DFT results

Calculations on As2 S3 Sc4 (space group P-3m1) with r²SCAN+rVV10 yield a net magnetic moment μ of 0.00 Bohr magnetons per atom.
With r²SCAN+rVV10, we obtain for As7 In23 Mn1 Se24 Te1 (space group Cm) (remark: the magnetic order is undecided) a net magnetic moment μ of 0.09 Bohr magnetons per atom.
With r²SCANh, we obtain for Hf16 Mg16 N31 P1 (space group Fmm2) a net magnetic moment μ of 0.00 Bohr magnetons per atom.
With DFT-r2SCAN, we obtain for S2 Sc1 Tl1 (space group P6_3/mmc) a net magnetic moment μ of 0.00 Bohr magnetons per atom.
With DFT-HSE06, we obtain for Pb16PtZr16O47 (space group P1) a net magnetic moment μ of 0.00 Bohr magnetons per atom.
With DFT-r2SCAN, we obtain for Au5 Cu3 Pd1 Pt6 Ru6 (space group Cm) a net magnetic moment μ of 0.00 Bohr magnetons per atom.
Calculations on O5 Si2 Sn1 (space group Pnna) with DFT-HSE06 yield a net magnetic moment μ of 0.00 Bohr magnetons per atom.
Calculations on As1 Au1 Na2 (space group Cmcm) with DFT-r2SCAN yield a net magnetic moment μ of 0.00 Bohr magnetons per atom.
With DFT-r2SCAN, we obtain for Al1 Cr11 Fe2 (space group P4/mmm) (remark: the magnetic order is undecided) a net magnetic moment μ of 0.16 Bohr magnetons per atom.
Calculations on Ba1 La1 Pd2 (space group Pmmn) with DFT-r2SCAN yield a net magnetic moment μ of 0.00 Bohr magnetons per atom.
Calculations on F15 K1 Ta2 Zn2 (space group R-3c) with DFT-r2SCAN yield a net magnetic moment μ of 0.00 Bohr magnetons per atom.
With DFT-HSE06, we obtain for ordered Mg0.25Zn0.75O (space group R3m) a net magnetic moment μ of 0.00 Bohr magnetons per atom.
Calculations on Ni16 O32 Po1 Si7 (space group Cm) with r²SCAN+U (remark: the magnetic order is undecided) yield a net magnetic moment μ of 0.00 Bohr magnetons per atom.
With DFT-r2SCAN, we obtain for Mg2HfTi2CN4 (space group R3m) a net magnetic moment μ of 0.00 Bohr magnetons per atom.
Calculations on Ge2 O7 Y2 (space group C2/m) with DFT-HSE06 yield a net magnetic moment μ of 0.00 Bohr magnetons per atom.
With DFT-HSE06, we obtain for Cu3 Ge2 Li1 O6 (space group C2/m) a net magnetic moment μ of 0.00 Bohr magnetons per atom.
With DFT-HSE06, we obtain for B3 Ba3 F1 O9 Zn2 (space group Pnma) a net magnetic moment μ of 0.00 Bohr magnetons per atom.
Calculations on Sr5Sn2IF (space group I4/mcm) with DFT-r2SCAN yield a net magnetic moment μ of 0.00 Bohr magnetons per atom.
With r²SCAN+U, we obtain for O5 Sc1 W1 (space group C2/c) (remark: the magnetic order is undecided) a net magnetic moment μ of 0.14 Bohr magnetons per atom.
With DFT-r2SCAN, we obtain for Cu2 H1 I1 Ir1 La4 Si3 (space group P3m1) a net magnetic moment μ of 0.00 Bohr magnetons per atom.
With r²SCAN+rVV10, we obtain for coloradoite (HgTe) a net magnetic moment μ of 0.00 Bohr magnetons per atom.
Calculations on Mo2Sb2O11 (space group R32) with r²SCAN+rVV10 yield a net magnetic moment μ of 0.00 Bohr magnetons per atom.
Calculations on Hf2 N3 Rb1 (space group P-3m1) with DFT-PBEsol yield a net magnetic moment μ of 0.00 Bohr magnetons per atom.
Calculations on BaTa10C9 (space group P4/mmm) with DFT-r2SCAN yield a net magnetic moment μ of 0.00 Bohr magnetons per atom.